First-principles data

crystal	symmetry	functional	phonon energy ħω below which 50% of the resistivity ρ(77 K) arises [meV]
WTa	P21/m	PBEsol with spin–orbit coupling	18
Zr2Zn3Ga3	Pmmm	r2SCAN meta-GGA	16
Nb4GaSnC2	P-6m2	r2SCAN meta-GGA	17
V2CP MAX phase	P63/mmc	r2SCAN meta-GGA	28
CoWP2	P63/mmc	r2SCAN meta-GGA	15
Ni4TbB	P6/mmm	r2SCAN meta-GGA	14
LaAlSi2	P-3m1	r2SCAN meta-GGA	14
HfGeSe	P4/nmm	r2SCAN meta-GGA	16
Pd2Ca5	C2/c	r2SCAN meta-GGA	7.9
Ru2TbCP	Cmcm	r2SCAN meta-GGA	15
Pd5Se4	P21/c	GGA-PBEsol	10
IrSrGe3	I4mm	r2SCAN meta-GGA	13
Nd5Sb3	P63/mcm	r2SCAN meta-GGA	10
La3Pd3Ge	Imm2	r2SCAN meta-GGA	7.7
Rh2Sb	Pnma	r2SCAN meta-GGA	12
Ti2HfO	Cmmm	r2SCAN meta-GGA	18
Ga3AgSc4	P4/mmm	r2SCAN meta-GGA	5.9
Nb3Sb	Pm-3n	PBEsol with spin–orbit coupling	20
Ru3TbB2	P6/mmm	r2SCAN meta-GGA	9.2
Pd2SrSi2	I4/mmm	r2SCAN meta-GGA	10
Ca3Ir4Ge4	I-43m	r2SCAN meta-GGA	11
Rh7Zr4Ge6	Im-3m	r2SCAN meta-GGA	16
Zr3HfC4	Pm-3m	PBEsol with spin–orbit coupling	20
ZrB	R-3m	r2SCAN meta-GGA	23
Al2Pt3PdY2	P3m1	r2SCAN meta-GGA	10
InIrRuY2	Imm2	PBEsol with spin–orbit coupling	11
CuHfSi2	P4/nmm	r2SCAN meta-GGA	15
Y5As4P	I4/m	r2SCAN meta-GGA	22
Au5K	P6/mmm	r2SCAN meta-GGA	6.7
SnPtSm	P-62m	r2SCAN meta-GGA	9.9
In4NiCa	Cmcm	r2SCAN meta-GGA	9.6
Zr5C3As2	R-3m	r2SCAN meta-GGA	21